First-principles data

[DD-PBE0 on HSE06 geometries] Si (silicon), complex formed by substitutional boron and interstitial cobalt, charge 0, spin 1, about C3v symmetry, nucleus: Co with 1 B at 2.17 Å and 9 Si at 2.44 to 2.79 Å, part of the defect and with the most spin: N↑ − N↓ in the atom's Voronoi cell = 1.577 electrons
[DD-PBE0 on HSE06 geometries] 4H-SiC (P63mc), interstitial Ti, 4H polytype, charge 0, spin 1, about Cs symmetry, nucleus: Si with 4 C at 1.80 to 1.98 Å and 1 Ti at 2.20 Å, 2.2 Å from the atom with the most spin (remark: the ground state is unsure): N↑ − N↓ in the atom's Voronoi cell = 0.031 electrons
[r2SCAN on HSE06 geometries] monoclinic hafnium oxide (P21/c), oxygen vacancy defect, charge +1, spin 1/2, on the O site with 3 Hf at a mean 2.08 Å, about C1 symmetry, nucleus: Hf with 6 O at 2.03 to 2.22 Å, 3.44 Å from the atom with the most spin: N↑ − N↓ in the atom's Voronoi cell = 0.184 electrons